Calculated properties

- HF-mediated Si–N bond cleavage in the Si(NH2)2F-NHSiH3 cluster model of SiN_x in water, 1 M etchant, 6 more waters treated explicitly, associative channel: PBE0-D3(BJ)/SMD//B3LYP-D4 (remark: this method missed its lab check; probably overstates the barrier, as another protonated group would leave first; ωB97M-V's Si-N barriers are far below those from measured etch rates) Gibbs free energy barrier at 25 °C (largest rise from the reactants or any preceding minimum) 58.2 kJ/mol, per-bond log10 TST rate (rate in s⁻¹) for 1 M etchant at T = 25 °C 2.6
- HF2⁻ attack on a B(OH)2-OB(OH)2 cluster representing B2O3 with B–O bond rupture in aqueous medium, 1 M etchant, 3 more waters treated explicitly, associative channel: ωB97M-V/SMD//B3LYP-D4 (remark: this method missed its lab check) Gibbs free energy barrier at 25 °C (largest rise from the reactants or any preceding minimum) 47.2 kJ/mol, per-bond log10 TST rate (rate in s⁻¹) for 1 M etchant at T = 25 °C 4.5, log10 of the dilute-limit bimolecular TST rate constant per bond in M⁻¹ s⁻¹ at 25 °C 4.5
- Ge–Si bond oxidation in Ge(SiH3)(OH)2-SiH3 (SiGe model cluster) by aqueous HO2⁻, explicit solvation by 2 extra H2O, etchant conc. 1 M, nonconcerted oxidation, alternate mechanism to the lowest found: r2SCAN-D4/SMD//B3LYP-D4 (remark: this method missed its lab check; rough, as a constrained structure stands in for a saddle; ωB97M-V's barriers for Ge and SiGe are far above those from measured etch rates) Gibbs free energy barrier at 25 °C (largest rise from the reactants or any preceding minimum) 30.0 kJ/mol
- aqueous H2O2 etch step on an oxidized Zr nitride surface (cluster ZrF3-NHZr(OH)3, Zr-N bond broken, O-O bond kept), 3 additional explicit water molecules, 1 M etchant, pathway in which the metal first binds the incoming group: ωB97M-V/SMD//B3LYP-D4 (remark: this method missed its lab check; the metal has fewer neighbors than in many solids, so may react far more easily than its film; the metal may hold too few waters; ωB97M-V's barriers on metals are below measured ones; forms with a further bridge, which can be much lower, were left out) Gibbs free energy barrier at 25 °C (largest rise from the reactants or any preceding minimum) 52.9 kJ/mol, per-bond log10 TST rate (rate in s⁻¹) for 1 M etchant at T = 25 °C 3.5
- H3PO4-mediated Si–N bond cleavage in the Si(OH)F2-NHSiH3 cluster model of SiN_x in water, 1 M etchant, 3 more waters treated explicitly, associative channel: ωB97M-V/C-PCM//B3LYP-D4 (remark: this method missed its lab check; ωB97M-V's Si-N barriers are far below those from measured etch rates) Gibbs free energy barrier at 25 °C (largest rise from the reactants or any preceding minimum) 33.6 kJ/mol, per-bond log10 TST rate (rate in s⁻¹) for 1 M etchant at T = 25 °C 6.9
- the aqueous cleavage of the Ge-H bond of Ge(GeH3)F2-H (a cluster model of germanium) by HF, 3 further explicit waters, etchant at 1 mol/L, associative path: ωB97M-V/C-PCM//B3LYP-D4 (remark: this method missed its lab check; ωB97M-V's barriers for Ge and SiGe are far above those from measured etch rates) Gibbs free energy barrier at 25 °C (largest rise from the reactants or any preceding minimum) 118.8 kJ/mol, per-bond log10 TST rate (rate in s⁻¹) for 1 M etchant at T = 25 °C -8.0
- aqueous-phase hydrolysis by H2O of the Si–O bond of the SiO_xN_y model cluster Si(NHSiH3)(OSiH3)(OH)-OSiH3, associative mechanism, in pure water, 3 extra water molecules treated explicitly: ωB97M-V/C-PCM//B3LYP-D4 (remark: this method missed its lab check) Gibbs free energy barrier at 25 °C (largest rise from the reactants or any preceding minimum) 91.6 kJ/mol, log10 k (Eyring, per bond, k in s⁻¹, 25 °C, pure water) -3.3
- aqueous Si(OH)3-Cl + F⁻ reaction (Si–Cl scission), 1 M etchant, 3 more waters treated explicitly, associative channel: ωB97M-V/SMD//B3LYP-D4 (remark: this method missed its lab check) Gibbs free energy barrier at 25 °C (largest rise from the reactants or any preceding minimum) 24.1 kJ/mol, per-bond log10 TST rate (rate in s⁻¹) for 1 M etchant at T = 25 °C 8.6, log10 of the dilute-limit bimolecular TST rate constant per bond in M⁻¹ s⁻¹ at 25 °C 8.6
- HF attack on a Si(OSiH3)F2-OSiH3 cluster representing SiO2 with Si–O bond rupture in aqueous medium, 4 additional explicit H₂O, etchant at 1 mol L⁻¹, alternative pathway (associative) rather than the lowest found: ωB97M-V/C-PCM//B3LYP-D4 (remark: this method missed its lab check) Gibbs free energy barrier at 25 °C (largest rise from the reactants or any preceding minimum) 53.2 kJ/mol
- aqueous oxidation of the Si-Si bond of Si(SiH3)(OH)2-SiH3 (a cluster model of silicon) by H2O2 with F⁻, extra explicit H2O: 3, etchant: 1 M and preassociated, oxidation: multistep: PBE0-D3(BJ)/SMD//B3LYP-D4 (remark: this method missed its lab check) Gibbs free energy barrier at 25 °C (largest rise from the reactants or any preceding minimum) 53.5 kJ/mol, log10 of the Eyring rate constant per bond (s⁻¹) at 25 °C and 1 M preassociated etchant 3.4
- aqueous reaction between HF and Ge(OH)3-Cl that breaks the Ge–Cl bond, 1 M etchant, 3 more waters treated explicitly, associative channel: DLPNO-CCSD(T)/CBS//B3LYP-D4 plus ωB97M-V/SMD solvation (remark: this method missed its lab check) Gibbs free energy barrier at 25 °C (largest rise from the reactants or any preceding minimum) 45.8 kJ/mol, per-bond log10 TST rate (rate in s⁻¹) for 1 M etchant at T = 25 °C 4.8
- aqueous cleavage of the Ge-O bond of GeH(GeH3)2-OH (a cluster model of germanium) by F⁻, 1 M etchant, 3 more waters treated explicitly, associative channel: ωB97M-V/C-PCM//B3LYP-D4 (remark: this method missed its lab check; rough, as its top isn't a saddle) Gibbs free energy barrier at 25 °C (largest rise from the reactants or any preceding minimum) 93.1 kJ/mol, per-bond log10 TST rate (rate in s⁻¹) for 1 M etchant at T = 25 °C -3.5
- cleavage of the Si–Si bond in the Si cluster model Si(SiH3)F2-SiH3 by HF in water, 1 M etchant, 2 more waters treated explicitly, associative channel: DLPNO-CCSD(T)/CBS//B3LYP-D4 plus ωB97M-V/SMD solvation (remark: this method missed its lab check) Gibbs free energy barrier at 25 °C (largest rise from the reactants or any preceding minimum) 105.2 kJ/mol, per-bond log10 TST rate (rate in s⁻¹) for 1 M etchant at T = 25 °C -5.6
- aqueous-phase peroxyacetic acid oxidation of the Si-H bond in a Si(GeH3)2F-H cluster representing SiGe, 3 additional explicit water molecules, 1 M etchant, stepwise oxidation: r2SCAN-D4/SMD//B3LYP-D4 (remark: this method missed its lab check) Gibbs free energy barrier at 25 °C (largest rise from the reactants or any preceding minimum) 45.3 kJ/mol, per-bond log10 TST rate (rate in s⁻¹) for 1 M etchant at T = 25 °C 4.9
- HF attack on a Si(OSiH3)(OH)2-OSiH3 cluster representing SiO2 with Si–O bond rupture in aqueous medium, no further explicit waters, etchant at 1 mol/L, an alternative to the lowest path found, associative path: ωB97M-V/C-PCM//B3LYP-D4 (remark: this method missed its lab check) Gibbs free energy barrier at 25 °C (largest rise from the reactants or any preceding minimum) 104.7 kJ/mol
- HF-mediated Si–N bond cleavage in the Si(NHSiH3)2(OH)-NHSiH3 cluster model of SiN_x in water, 3 additional explicit H₂O, etchant at 1 mol L⁻¹, alternative pathway (associative) rather than the lowest found: r2SCAN-D4/SMD//B3LYP-D4 (remark: this method missed its lab check; ωB97M-V's Si-N barriers are far below those from measured etch rates) Gibbs free energy barrier at 25 °C (largest rise from the reactants or any preceding minimum) 51.6 kJ/mol
- the aqueous cleavage of the Si-N bond of SiH(OH)2-NHSiH3 (a cluster model of silicon nitride) by HF with H3O⁺, 3 further explicit waters, etchant at 1 mol/L, its parts already together, associative path: ωB97M-V/SMD//B3LYP-D4 (remark: this method missed its lab check; ωB97M-V's Si-N barriers are far below those from measured etch rates) Gibbs free energy barrier at 25 °C (largest rise from the reactants or any preceding minimum) 24.5 kJ/mol, log10 of the Eyring rate constant per bond (s⁻¹) at 25 °C and 1 M preassociated etchant 8.5
- the aqueous cleavage of the Ge-H bond of GeH2(GeH3)-H (a cluster model of germanium) by OH⁻, 3 further explicit waters, etchant at 1 mol/L, an alternative to the lowest path found, direct path with no adduct: DLPNO-CCSD(T)/CBS//B3LYP-D4 plus ωB97M-V/SMD solvation (remark: this method missed its lab check; ωB97M-V's barriers for Ge and SiGe are far above those from measured etch rates) Gibbs free energy barrier at 25 °C (largest rise from the reactants or any preceding minimum) 150.9 kJ/mol
- reaction of F⁻ with the Si(SiH3)3–Cl cluster model of halogen-etched Si that breaks the Si–Cl bond in water, no further explicit waters, etchant at 1 mol/L, direct path with no adduct: ωB97M-V/SMD//B3LYP-D4 (remark: this method missed its lab check; rough, as its top isn't a saddle; with so few waters the separated reactants lie too high, so the etchant seems too reactive) Gibbs free energy barrier at 25 °C (largest rise from the reactants or any preceding minimum) 19.2 kJ/mol, per-bond log10 TST rate (rate in s⁻¹) for 1 M etchant at T = 25 °C 9.4, log10 of the dilute-limit bimolecular TST rate constant per bond in M⁻¹ s⁻¹ at 25 °C 9.4
- aqueous cleavage of the Si-Si bond of SiH(OSiH3)2-SiH3 (a cluster model of silicon's native oxide) by HF, 1 M etchant, 3 more waters treated explicitly, associative channel: ωB97M-V/SMD//B3LYP-D4 (remark: this method missed its lab check) Gibbs free energy barrier at 25 °C (largest rise from the reactants or any preceding minimum) 89.1 kJ/mol, per-bond log10 TST rate (rate in s⁻¹) for 1 M etchant at T = 25 °C -2.8, log10 of the dilute-limit bimolecular TST rate constant per bond in M⁻¹ s⁻¹ at 25 °C -2.8
- Si–N bond cleavage by aqueous H2PO4⁻ in the silicon nitride cluster model Si(NHSiH3)2F-NHSiH3, 1 M etchant, 3 more waters treated explicitly, associative channel: r2SCAN-D4/SMD//B3LYP-D4 (remark: this method missed its lab check; ωB97M-V's Si-N barriers are far below those from measured etch rates) Gibbs free energy barrier at 25 °C (largest rise from the reactants or any preceding minimum) 35.1 kJ/mol, per-bond log10 TST rate (rate in s⁻¹) for 1 M etchant at T = 25 °C 6.6
- the aqueous cleavage of the Si-Cl bond of Si(SiH3)3-Cl (a cluster model of silicon after a halogen's etch) by NH3, 3 further explicit waters, etchant at 1 mol/L, associative path: ωB97M-V/C-PCM//B3LYP-D4 (remark: this method missed its lab check; rough, as its top isn't a saddle) Gibbs free energy barrier at 25 °C (largest rise from the reactants or any preceding minimum) 44.2 kJ/mol, per-bond log10 TST rate (rate in s⁻¹) for 1 M etchant at T = 25 °C 5.1
- aqueous cleavage of the Si-O bond of Si(OH)-O at a corner of the cage Si4O6, whose other corners bear H (a cluster model of SiO2) by HF2⁻, 1 M etchant, 3 more waters treated explicitly, associative channel: LC-ωPBE-D3(BJ)/SMD//B3LYP-D4 (remark: this method missed its lab check) Gibbs free energy barrier at 25 °C (largest rise from the reactants or any preceding minimum) 38.9 kJ/mol, per-bond log10 TST rate (rate in s⁻¹) for 1 M etchant at T = 25 °C 6.0
- hydrolytic cleavage of the silicon–oxygen bond of the SiO2 model compound Si(OH)3-OSiH3 facilitated by aqueous HF, 3 additional explicit H₂O, etchant at 1 mol L⁻¹, alternative pathway (associative) rather than the lowest found: r2SCAN-D4/SMD//B3LYP-D4 (remark: this method missed its lab check) Gibbs free energy barrier at 25 °C (largest rise from the reactants or any preceding minimum) 79.9 kJ/mol